Calculated properties

Calculations on Si–N bond cleavage by aqueous HF2⁻ in the silicon nitride cluster model Si(NH2)3-NH2 (no added explicit waters, c(etchant) = 1 mol dm⁻³, via an associative pathway) with LC-ωPBE-D3(BJ)/SMD//B3LYP-D4 (remark: this method missed its lab check; with so few waters the separated reactants lie too high, so the etchant seems too reactive) yield a ΔG(separated reactants → reactant complex) at 25 °C of 24.7 kJ mol⁻¹, a first transition-state free energy referenced to the reactants at infinite separation (silicon–fluorine bond formation, 25 °C) of 70.3 kJ mol⁻¹, a Gibbs free energy at 25 °C of adduct intermediate Int1 referenced to the infinitely separated reactants of 7.8 kJ mol⁻¹, a free energy of intermediate 2 (an adduct) with respect to the isolated reactants at 25 °C of 8.3 kJ mol⁻¹, a Gibbs energy of the Si–N cleavage transition state (TS2) at 25 °C measured from the reactants at infinite separation of 37.5 kJ mol⁻¹ and a ΔG of the product complex vs. separated reactants (25 °C) of -27.0 kJ mol⁻¹.
Calculations on the aqueous oxidation of the Ge-Ge bond of Ge(OH)3-GeH3 (a cluster model of germanium) by H2O2 with NH3 (3 further explicit waters, etchant at 1 mol/L, its parts already together, multistep oxidation) with ωB97M-V/SMD//B3LYP-D4 (remark: this method missed its lab check) yield a ΔG(separated reactants → reactant complex) at 25 °C of 23.5 kJ mol⁻¹, a ΔG at 25 °C from the separated reactants to the first transition state (Ge–O bond formation with hydrogen transfer) of 42.0 kJ mol⁻¹, a ΔG_IM relative to the sum of the isolated reactants (adduct intermediate, T = 25 °C) of 36.8 kJ mol⁻¹ and a ΔG of the product complex vs. separated reactants (25 °C) of -336.9 kJ mol⁻¹.
With r2SCAN-D4/SMD//B3LYP-D4, we obtain for aqueous-phase scission of the indium–phosphorus bond in In(OH)2(H2O)-PH2 (a molecular model for InP) by HF (2 additional explicit waters, etchant concentration 1 mol/L, via initial coordination of the entering group to the metal) (remark: this method missed its lab check; includes the metal's uptake of water; the metal may hold too few waters) a ΔG(separated reactants → reactant complex) at 25 °C of -23.8 kJ mol⁻¹, a free energy of TS1 (H transfer) relative to isolated reactants at 25 °C of 45.4 kJ mol⁻¹, a G_rel(INT1), separated-reactant reference, intact bond and no new group other than water on the metal, 25 °C of 10.0 kJ mol⁻¹, a Gibbs energy of TS II relative to the separated reactants, In–F bond formation and In–O bond cleavage, 25 °C of 33.3 kJ mol⁻¹, a ΔG(separated reactants → Int2) at 25 °C, with the bond still intact and a new ligand other than water on the metal of -2.0 kJ mol⁻¹ and a ΔG(TS3, In–P cleavage) vs. separated reactants at 25 °C of 7.0 kJ mol⁻¹.
With r2SCAN-D4/SMD//B3LYP-D4, we obtain for the H3PO4-promoted aqueous-phase hydrolysis of the Si-N linkage in the SiF3-NHSi(CH3)3 cluster representing SiCN (3 added explicit waters, c(etchant) = 1 mol/L, along the associative path) (remark: this method missed its lab check) a ΔG(separated reactants → reactant complex) at 25 °C of 21.9 kJ mol⁻¹, a first transition-state free energy referenced to the reactants at infinite separation (silicon–oxygen bond formation, 25 °C) of 32.1 kJ mol⁻¹, a Gibbs free energy at 25 °C of adduct intermediate Int1 referenced to the infinitely separated reactants of 19.2 kJ mol⁻¹, a relative Gibbs energy of TS2 (hydrogen transfer, 25 °C, separated reactants as zero) of 13.1 kJ mol⁻¹, a free energy of intermediate 2 (an adduct) with respect to the isolated reactants at 25 °C of -22.0 kJ mol⁻¹ and a TS3 free energy referenced to the free reactants (Si-O bond making, 25 °C) of -2.6 kJ mol⁻¹.